Calculated properties

Formula	Space group	Method	Remark	Formation energy referenced to the Pmm2 phases of TiMo2ReS8 and TiW2ReS8 [meV/atom]
TiMoWReS8	Pmm2	PET-OMAD-S (machine-learned potential)	doubtful: it includes the strain energy of another functional's geometry	0.940